DFT results

| compound | space group | theory | result |
|---|---|---|---|
| D03 TaW<sub>3</sub> | - | GGA-PBE | mean density of states in a window of roughly ±0.2 eV centred on E<sub>F</sub> 0.388 states/eV per atom; Fermi velocity averaged over the Fermi surface 7.763 10⁵ m/s |
| tetragonal Ti<sub>2</sub>AgCu | P4mm, no. 99 | DFT-LDA | mean density of states in a window of roughly ±0.2 eV centred on E<sub>F</sub> 0.558 states/eV per atom; Fermi velocity averaged over the Fermi surface 3.948 10⁵ m/s |
| monoclinic Pt<sub>3</sub>PdGeSi<sub>3</sub> | Pm, no. 6 | DFT-LDA | mean density of states in a window of roughly ±0.2 eV centred on E<sub>F</sub> 0.234 states/eV per atom |
| NiAs-type MoN | P63/mmc | optB88-vdW | mean density of states in a window of roughly ±0.2 eV centred on E<sub>F</sub> 0.853 states/eV per atom; Fermi velocity averaged over the Fermi surface 3.469 10⁵ m/s |